Simulation summary

RPBE//rev-vdW-DF2 run on Si(CH₃)₃* dissociation into Si(CH₃)₂* and CH₃* on Cu(111) (remark: not checked against measurements) finished: reaction energy at infinite separation of the adsorbed species = 0.92 eV
rev-vdW-DF2//r²SCAN+rVV10 run on amorphous HfO2 with 6.7 OH per nm², reaction O-H* + Ru(tmm)(CO)3 → O-Ru(CO)3(tmm·H)* (Ru(tmm)(CO)3 = tricarbonyl(trimethylenemethane)ruthenium) at a full inhibitor layer of acetic acid (bound by AcOH + OH* → C2H3O2* + H2O; 6.7 per nm²), less one molecule per cell,, 1.19 nm² cell (remark: not checked against measurements; a surface atom is drawn up, over an unknown barrier; one patch of a glass that a learned potential made) finished: reaction energy with the products still adsorbed, referenced to the separated reactants = 0.68 eV
optB88-vdW//r²SCAN+rVV10 run on Ru (0001), bare, reaction HfCp(OMe)3 → C8H13HfO3* + H* (by C-H scission; HfCp(OMe)3 = (cyclopentadienyl)trimethoxohafnium) at a full inhibitor layer of (dimethylamino)trimethylsilane (bound by SiMe3(NMe2) → SiC5H14N* + ½ H2; 1.9 per nm²), less one molecule per cell,, 1.57 nm² supercell (remark: not checked against measurements) finished: reaction energy with the products still adsorbed, referenced to the separated reactants = -2.24 eV
RPBE//rev-vdW-DF2 run on the reaction CHC* + O* → C2* + OH* on Co(0001) (remark: not checked against measurements) finished: reaction energy at infinite separation of the adsorbed species = 0.77 eV
RPBE//r²SCAN+rVV10 run on hydroxylated α-Al₂O₃ substrate, (0001) face, bridging OH site density 15.3 nm⁻², reaction O-H* + Zr(NEtMe)4 → O-Zr(NEtMe)3* + HNEtMe (first ligand exchange), 1.37 nm² surface cell (remark: not checked against measurements; other bonds change too) finished: energy of the separated products relative to the separated reactants = 0.21 eV
r²SCAN+rVV10//rev-vdW-DF2 run on dissociation step SiHN(CH₃)₂(a) → N(CH₃)₂(a) + SiH(a) on the Si-terminated (101̄1) slab of hexagonal MoSi₂ (remark: not checked against measurements) finished: reaction energy at infinite separation of the adsorbed species = -0.11 eV
optB88-vdW//rev-vdW-DF2 run on elementary step N₂_ads → 2 N_ads at the Al-terminated Al₃Ti(110) surface (remark: not checked against measurements) finished: reaction energy at infinite separation of the adsorbed species = -2.14 eV
optB88-vdW//rev-vdW-DF2 run on CHCHCHCHCHO* → CHCCHCHCHO* + H* on Mo(110) (remark: not checked against measurements) finished: reaction energy at infinite separation of the adsorbed species = -0.66 eV
rev-vdW-DF2//r²SCAN+rVV10 run on amorphous TiO2 with 4.1 OH per nm², reaction O-H* + TiCl4 → O-TiCl3* + HCl at a full inhibitor layer of butanethiol (bound by BuSH + OH* → C4H9S* + H2O; 2.7 per nm²), 1.46 nm² cell (remark: not checked against measurements; one patch of a glass that a learned potential made; the separated products may be too high) finished: reaction energy between isolated reactants and isolated products = -0.34 eV
optB88-vdW//rev-vdW-DF2 run on reaction Ir(C2H4)(Cp)* → Ir(C2H4)* + (Cp)* on Ir(111) (remark: this method puts whole depositions too far uphill) finished: reaction energy at infinite separation of the adsorbed species = -0.38 eV
RPBE//rev-vdW-DF2 run on Al(CH₃)F₂(a) → Al(CH₃)F(a) + F(a) on the Al-terminated (100) face of RuAl (remark: this method puts whole depositions too far uphill) finished: reaction energy at infinite separation of the adsorbed species = 0.67 eV
rev-vdW-DF2//r²SCAN+rVV10 run on (111)-oriented TiN terminated by a full monolayer of NH instead of the next plane of nitrogen, reaction N-H* + RuO4 → N* and (RuO4·H)*, 0.93 nm² supercell (remark: not checked against measurements) finished: reaction energy with the products still adsorbed, referenced to the separated reactants = -2.04 eV
HSE06-D3(BJ)//r²SCAN+rVV10 with a CCSD(T) cluster correction run on otherwise hydrogen-terminated Si(110) surface, reaction SnCl4(g) → SnCl3* + Cl* (dissociative adsorption) at two bonded surface atoms (bare Si and bare Si), 1.25 nm² surface cell (remark: not checked against measurements) finished: E(product) − E(separated reactants) = -3.26 eV
r²SCAN+rVV10//rev-vdW-DF2 run on elementary step cyclo[CH(SiCl₂)CHCHCHCH]* → C5H5* + SiCl₂* on C49-TiSi₂(021) (Si termination, cell axes a < c < b) (remark: not checked against measurements) finished: reaction energy at infinite separation of the adsorbed species = -0.04 eV
HSE06-D3(BJ)//r²SCAN+rVV10 run on Ge(100)-(2×1), with one H on each dimer atom, etch step (*Ge)GeF3 + HF(g) + HF(g) → *GeH + GeF4(g) + HF(g) (HF breaking the last Ge-Ge back bond, with a second HF as the proton's relay; once the site has reacted with 2 HF), 1.28 nm² cell (remark: not checked against measurements; may include the relief of strain in an etched pit; other bonds change too) finished: ΔE_rxn with reactants and products at infinite separation = 1.70 eV
rev-vdW-DF2//r²SCAN+rVV10 run on a-SiO₂ (4.1 OH/nm²), reaction O-H* + Ru(EtCp)(dmpd) → O-Ru(EtCp)* + Hdmpd (Ru(EtCp)(dmpd) = (2,4-dimethylpentadienyl)(ethylcyclopentadienyl)ruthenium) at a full inhibitor layer of butylphosphonic acid (bound by BuPO3H2 + OH* → PC4H10O3* + H2O; 3.4 per nm²), less one molecule per cell,, 1.45 nm² supercell (remark: not checked against measurements; one patch of a glass that a learned potential made; the slab has a lower form) finished: reaction energy with the products still adsorbed, referenced to the separated reactants = 0.86 eV, reaction energy between isolated reactants and isolated products = 1.02 eV
rev-vdW-DF2 run on C₂H₅(a) → C₂H₄(a) + H(a) on the Si-terminated (111) face of CoSi₂ (remark: not checked against measurements) finished: reaction energy at infinite separation of the adsorbed species = 0.51 eV
rev-vdW-DF2 run on reaction Si2H6* → 2 SiH3* on Ni/Si-terminated NiSi(111) precovered with 2.6 Si per nm², surface cell area 1.16 nm² (remark: not checked against measurements) finished: reaction energy at infinite separation of the adsorbed species = -0.98 eV
RPBE//rev-vdW-DF2 run on the reaction cyclo[CCHCH2CHCHCHCHCH]* → cyclo[CCCH2CHCHCHCHCH]* + H* on Si-terminated IrSi(011) (axes b < a < c) (remark: not checked against measurements) finished: reaction energy at infinite separation of the adsorbed species = -0.12 eV
r²SCAN+rVV10 run on hydroxylated monoclinic ZrO2(-111), with 4.5 bridging OH per nm², reaction [C2H5O]* + Hf(NMe2)4 → NMe2* + [C2H5O]Hf(NMe2)3 (Hf(NMe2)4 = tetrakis(dimethylamido)hafnium) at a full inhibitor layer of ethanol (bound by EtOH + OH* → C2H5O* + H2O; 4.5 per nm²), 1.33 nm² cell (remark: not checked against measurements; other bonds change too) finished: reaction energy with the products still adsorbed, referenced to the separated reactants = 0.09 eV, reaction energy between isolated reactants and isolated products = 0.55 eV
r²SCAN+rVV10//rev-vdW-DF2 run on CH₃CH(CH₂)NCHCNC(CH₂)CH₂* → CH₃CH(CH₂)NCHCNCCH₂* + CH₂* on Ni-terminated δ-Ni₂Si(100) (b < a < c) (remark: not checked against measurements) finished: reaction energy at infinite separation of the adsorbed species = 0.97 eV
RPBE//rev-vdW-DF2 run on CNH₂* → CNH* + H* on the Mo/N-terminated β-Mo₂N(001) surface (remark: not checked against measurements; the program warned about an electronic state) finished: reaction energy at infinite separation of the adsorbed species = 0.13 eV
optB88-vdW//rev-vdW-DF2 run on reaction W(N(CH3)2)2* → W(CH3NCH2)(N(CH3)2)* + H* on Si-terminated tetragonal WSi2(112) (remark: this method puts whole depositions too far uphill) finished: reaction energy at infinite separation of the adsorbed species = -0.30 eV
rev-vdW-DF2//r²SCAN+rVV10 run on otherwise clean Si(001)-2×1, reaction H* + H* → H2(g) (recombinative desorption) at the two atoms of one dimer (Si-H and Ge-H), 2.36 nm² cell (remark: not checked against measurements; other bonds change too; the surface rearranged as it relaxed) finished: reaction energy to the separated products = 1.33 eV, reaction energy ΔE before by-product desorption, products adsorbed = 1.25 eV, energy required to desorb the gaseous product = 0.07 eV
RPBE//rev-vdW-DF2 run on the reaction SiH2OH* → SiHOH* + H* on W(110) (remark: not checked against measurements) finished: reaction energy at infinite separation of the adsorbed species = -0.42 eV
r²SCAN on r²SCAN+rVV10 geometries run on a-SiCN:H with 39 at.% H (modeled as Si₃₆N₂₂C₂₈H₅₄), reaction Si-H + HCl → Si-Cl + H2 of one molecule with one Si-H bond, lowest of all such bonds tested (remark: the same calculation in r2SCAN+rVV10 missed its lab check on reaction energies; the glass is a bond-switching model) finished: energy of reaction (referenced to the free gas and pristine glass, with the byproduct desorbed to the gas phase, negative when favorable) = -1.05 eV
optB88-vdW//rev-vdW-DF2 run on the reaction cod* + O* → cyclo[CH2CH2CHCHCH2CHCHCH]* + OH* on Rh(211), cod: 1,5-cyclooctadiene (remark: not checked against measurements) finished: reaction energy at infinite separation of the adsorbed species = -0.48 eV
rev-vdW-DF2//r²SCAN+rVV10 run on 4H-polytype SiC, (0001) surface with bilayer steps, remaining dangling bonds terminated by H, reaction SiH2(g) → SiH2* (addition to dangling bonds; the Si atom bridges the two sites) at two neighbouring atoms of a step's edge (bare C and bare C), 2.62 nm² surface cell (remark: not checked against measurements; a structure isn't fully relaxed) finished: E(product) − E(separated reactants) = -4.10 eV
r²SCAN+rVV10//rev-vdW-DF2 run on the reaction CCN* → CN* + C* on Co/Si-terminated CoSi(100) (remark: not checked against measurements; the surface itself rearranges; the slab's lower magnetic state isn't used) finished: reaction energy at infinite separation of the adsorbed species = 0.67 eV
r²SCAN+rVV10 run on OH-terminated a-WO₃ (4.1 OH/nm²) as a model for tungsten native oxide, reaction butanal → C4H7O* + H* (by C-H scission), 1.46 nm² supercell (remark: not checked against measurements; one patch of a glass that a learned potential made) finished: reaction energy with the products still adsorbed, referenced to the separated reactants = -0.39 eV
r²SCAN+rVV10//rev-vdW-DF2 run on *NbI₅ + *SiCl₃ → *NbI₄ + *SiCl₃I on Si-terminated NbSi₂(101̄2) (remark: this method puts whole depositions too far uphill; the surface itself rearranges) finished: reaction energy at infinite separation of the adsorbed species = -0.47 eV
optB88-vdW//rev-vdW-DF2 run on Cl transfer from adsorbed SiCl₃OC(CH₃)(CHC(CH₃)(O)) to the Si-terminated (011) surface of MnP-type RhSi (lattice constants b < a < c) to form SiCl₂OC(CH₃)(CHC(CH₃)(O))* and Cl* (remark: not checked against measurements; a lower, chelated state may have been missed) finished: reaction energy at infinite separation of the adsorbed species = -1.26 eV